DFT results

compound & symmetry & system & functional & remark & result \\
\hline
GaAl3B2N6 & Cm & neutral B vacancy (site 2 of 2), 36-atom cell, from the pure elements & PBEsol & - & E$_{form}$ 7.04 eV \\
MoSeTe & R3m & two-dimensional crystal, 2L & PBE+D3(BJ) & doubtful & EA 4.75 eV \\
L12 PtNi3 & Pm-3m & Co substituting for Pt, 1 in 8 & PET-OMat-S (machine-learned potential) & - & energy of substitution 0.40 eV \\
(010) NiPdGe$_2$ surface & Pmc2$_1$ & d$_{slab}$ = 6.0 Å & PET-OMat-S (machine-learned potential) & - & γ$_{surf}$ 1.26 J m⁻² \\
SnTiS$_4$ & P-3m1 & selenium substituting for sulfur (next to 3 Ti), 1 out of 16 & PBE+D3(BJ) & - & a-axis lattice constant 3.540 Å; cell parameter along the c axis 11.39 Å; mean dopant-site bond length (CN = 3) 2.585 Å; relative change in volume per atom 0.901 % \\
(10-10) ZnAu surface & P6$_3$/mmc & d$_{slab}$ = 10.5 Å & PBEsol+D3(BJ) & doubtful: it includes the strain energy of another functional's geometry & γ$_{surf}$ 1.07 J m⁻² \\
AuInTe2 & P3m1 & (11-20) surface, 9.1 Å film & PBEsol & - & γ$_{surf}$ 0.15 J m⁻² \\
BiSbSeTe$_2$ & P2/m & two-dimensional crystal, 2L & PBE+D3(BJ) & - & VBM depth below vacuum 4.87 eV \\